According to DFT-HSE06, the (11-20) surface of rhombohedral H2HfTe (R3m) (thickness t = 10.6 Å) has an ionization energy of 5.1 eV.

According to DFT-PBEsol, rhombohedral AlAs6In6Sb (R3m) has a ΔE_f of -0.2 eV per atom.